[phonons at Γ and the response to a field (r2SCAN+rVV10)] hexagonal CaIn2P2 [P63/mmc], temperature: 600, carriers: electrons, doping: 19: low-frequency dielectric constant used as input to AMSET = 16.6, effective polar phonon frequency in energy units = 40 meV